Formula & Space group & Theory & Result \\
\hline
LiMgPdSn-type CoFeMnSi & - & r2SCAN meta-GGA & ρ 7.63 g/cm³; energy above the convex hull of competing phases 69 meV per atom; cohesive energy E$_{c}$ 4.63 eV atom⁻¹; DOS(E$_{F}$) 0.30 per eV per atom \\
thallium(III) oxychloride (TlOCl) & #59 & r2SCAN+rVV10 & magnetic moment 0.00 Bohr magnetons per atom \\
LaNi5Sb3 & Cmcm & r2SCAN meta-GGA & average volume per atom 17.6 Å3/atom \\
elpasolite LuNaCs$_{2}$Cl$_{6}$ & - & HSE06 hybrid DFT & calculated direct band gap 6.89 eV \\
MnGaO$_{2}$(OH)·H$_{2}$O & #7 & r2SCAN+U+rVV10 & ρ 3.66 g/cm³; energy above the convex hull of competing phases 74 meV per atom \\
AgAuS & C2/m & r2SCAN+rVV10 & calculated VBM–CBM gap 0.92 eV \\
monoclinic BiLaOS$_{2}$ & - & r2SCAN+rVV10 & ΔE$_{f}$ -1.98 eV atom⁻¹ \\
Ne$_{2}$MoS$_{2}$ & #156 & r2SCAN+rVV10 & magnetic moment 0.00 Bohr magnetons per atom \\
WNa$_{4}$O$_{5}$ & #2 & DFT (PBE) & calculated direct band gap 3.47 eV \\
RbPdAuCl4 & C2/c & r2SCAN meta-GGA & calculated VBM–CBM gap 0.21 eV \\
CrTl$_{3}$S$_{4}$ & #217 & r2SCAN+rVV10 & ρ 6.41 g/cm³; energy above the convex hull of competing phases 67 meV per atom; cohesive energy E$_{c}$ 3.41 eV atom⁻¹; DOS(E$_{F}$) 0.18 per eV per atom \\
GaRuCe & #12 & r2SCAN meta-GGA & ΔE$_{f}$ -0.70 eV atom⁻¹ \\